Calculated properties

Compound  Space group  Case  Method  Mean distance to the nearest neighbour [Å]  Distance between the film's outermost nuclei [Å]  Shortest distance between two atoms [Å]
tetragonal YTi2S4I  P4/mmm, no. 123  (101) facet, 12.4 Å thick  PBEsol  2.402  11.44  2.178